Simulation summary

Ga3Al2P2As3 (R3m), (11-20) surface, 8.0 Å film; GGA-PBE; surface energy σ 0.7 J/m^2
orthorhombic Zn2Al3(010) slab (Immm), 21.3 Å thick layer; GGA-PBEsol; surface energy σ 1.1 J/m^2
orthorhombic Ga3PAs2(010) slab (Imm2), 18.0 Å thick layer; GGA-PBE; surface energy σ 0.6 J/m^2
hexagonal Ta5NbN6(10-10) slab (P-62m), 13.5 Å thick layer; r²SCAN (remark: doubtful: it includes the strain energy of another functional's geometry); surface energy σ 3.4 J/m^2
orthorhombic Au3In(100) slab (Pmmn), 7.0 Å thick layer; PET-OMAD-S (machine-learned potential); surface energy σ 0.8 J/m^2
trigonal ordered AlP0.5As0.5(11-20) slab (P3m1), 7.9 Å thick layer; r2SCAN+D3(BJ) (remark: doubtful: it includes the strain energy of another functional's geometry); surface energy σ 1.0 J/m^2
body-centered tetragonal In(100) slab, 15.4 Å thick layer; r²SCAN; surface energy σ 0.4 J/m^2; vs experiment: In (I4/mmm): mean surface energy 0.63 J/m² (generally measured just below melting point)
rhombohedral Hg2PBr(11-20) slab (R3m), 8.6 Å thick layer; PET-OMat-S (machine-learned potential); surface energy σ 0.0 J/m^2
trigonal ordered HgS0.5Se0.5(11-20) slab (P3m1), 8.5 Å thick layer; SCAN (remark: doubtful: it includes the strain energy of another functional's geometry); surface energy σ 0.1 J/m^2
HfZrO4 (Cmmm), (010) surface, 3.5 Å film; GGA-PBE; surface energy σ 1.8 J/m^2
Nb2AlC MAX phase (P63/mmc), (11-20) surface, 7.8 Å film; GGA-PBEsol (remark: doubtful: it includes the strain energy of another functional's geometry); surface energy σ 3.0 J/m^2
GeTi2O6 (C2), (001) surface, 5.9 Å film; GGA-PBEsol; surface energy σ 1.6 J/m^2